a-SiO2 at a surface coverage of 4.1 OH/nm², reaction O-H* + O-Nb(NtBu)(NEt2)2* → (O)2Nb(NtBu)(NEt2)* + HNEt2 (later ligand exchange; following O-H* + Nb(NtBu)(NEt2)3 → O-Nb(NtBu)(NEt2)2* + HNEt2; the grafted Nb is bonded to one O of the surface), lateral cell size 1.45 nm² / r2SCAN+rVV10 (remark: one patch of a glass that a learned potential made) / highest occupied level of the slab (before the step, relative to vacuum) -5.44 eV / lowest unoccupied level of the slab (before the step, relative to vacuum) -1.33 eV / change in the cell's outward dipole (at the transition state, from the surface before the step) 0.47 e Å